Formula, System, Method, Remark, Result
bare Cu(111) surface, "one impact of a neutral 25 eV Ne atom, incident along the normal, on a line that passes 0.71 Å from Cu at the top and 1.90 Å from Cu at the top, slab at 0 K", r2SCAN molecular dynamics, "the pseudopotentials make the closest collision's repulsion too low; one trajectory, not a mean", "kinetic energy of the atoms that stay (at the run's end, after 533 fs) 3.42 eV; gain in potential energy (at the run's end, after 533 fs) 3.72 eV; energy carried off by the damping that stands for the surrounding solid (at the run's end, after 533 fs) 8.66 eV"
Si(100)-(2×1) surface with all dimers doubly occupied by F (one per dimer atom), "one impact of a neutral 25 eV Ne atom, incident along the normal, aimed at a point 0.1 Å from the highest Si atom, on a line that passes 0.59 Å from F 1.5 Å above the top and 0.10 Å from Si at the top, slab at 0 K", r2SCAN molecular dynamics, "one trajectory, not a mean", "kinetic energy of the atoms that stay (at the run's end, after 447 fs) 5.61 eV; gain in potential energy (at the run's end, after 447 fs) 8.45 eV; energy carried off by the damping that stands for the surrounding solid (at the run's end, after 447 fs) 9.73 eV"
"amorphous SiO2 bearing F, in a rearranged configuration", "one impact of a neutral 5 eV O atom, incident along the normal, aimed at a point 0.1 Å from the highest Si atom, on a line that passes 0.89 Å from F 0.8 Å above the top and 0.10 Å from Si 0.4 Å below the top, slab at 0 K", r2SCAN molecular dynamics, "the total energy wasn't well conserved; one trajectory, not a mean; a learned potential made the glass", "kinetic energy of the atoms that stay (at the run's end, after 233 fs) 2.39 eV; gain in potential energy (at the run's end, after 233 fs) 2.02 eV; energy carried off by the damping that stands for the surrounding solid (at the run's end, after 233 fs) 0.53 eV"
single-layer MoS2, "one impact of a neutral 25 eV Xe atom, incident along the normal, aimed at a point 0.1 Å from the highest Mo atom, on a line that passes 1.77 Å from S at the top and 1.80 Å from S at the top, slab at 0 K", r2SCAN molecular dynamics, "one trajectory, not a mean", "kinetic energy of the atoms that stay (at the run's end, after 700 fs) 6.53 eV; gain in potential energy (at the run's end, after 700 fs) 7.15 eV; energy carried off by the damping that stands for the surrounding solid (at the run's end, after 700 fs) 5.70 eV"
(100) face of Si0.5Ge0.5 with a dimer reconstruction of 2×1 periodicity and one chemisorbed chlorine per dimer atom, "one impact of a neutral 50 eV Ar atom, incident along the normal, on a line that passes 1.58 Å from Cl 1.9 Å above the top and 1.82 Å from Si 2.5 Å below the top, slab at 0 K", r2SCAN molecular dynamics, "the slab is thin for this impact; one trajectory, not a mean", "kinetic energy of the atoms that stay (at the run's end, after 574 fs) 7.94 eV; gain in potential energy (at the run's end, after 574 fs) 22.68 eV; energy carried off by the damping that stands for the surrounding solid (at the run's end, after 574 fs) 19.52 eV"
clean TiN(100) surface, "one impact of a neutral 25 eV Ar atom, incident along the normal, aimed at a point 0.1 Å from the middle of the widest gap between the top atoms, on a line that passes 1.40 Å from N at the top and 1.58 Å from N at the top, slab at 0 K", r2SCAN molecular dynamics, "one trajectory, not a mean", "kinetic energy of the atoms that stay (at the run's end, after 274 fs) 7.03 eV; gain in potential energy (at the run's end, after 274 fs) 6.68 eV; energy carried off by the damping that stands for the surrounding solid (at the run's end, after 274 fs) 7.17 eV"
clean (-111) surface of monoclinic HfO2, "one impact of a neutral 50 eV Ar atom, incident at 75° from the normal, on a line that passes 0.52 Å from O at the top and 1.84 Å from Hf 0.9 Å below the top, slab at 0 K", r2SCAN molecular dynamics, "one trajectory, not a mean", "kinetic energy of the atoms that stay (at the run's end, after 294 fs) 11.45 eV; gain in potential energy (at the run's end, after 294 fs) 9.13 eV; energy carried off by the damping that stands for the surrounding solid (at the run's end, after 294 fs) 8.32 eV"
"GaN(0001), with three Cl for every four top Ga atoms", "one impact of a neutral 35 eV Ar atom, incident along the normal, aimed at a point 0.1 Å from the middle of the widest gap between the top atoms, on a line that passes 0.89 Å from Ga 0.1 Å below the top and 0.96 Å from N 0.7 Å below the top, slab at 0 K", r2SCAN molecular dynamics, "one trajectory, not a mean", "kinetic energy of the atoms that stay (at the run's end, after 544 fs) 7.50 eV; gain in potential energy (at the run's end, after 544 fs) 12.43 eV; energy carried off by the damping that stands for the surrounding solid (at the run's end, after 544 fs) 13.09 eV"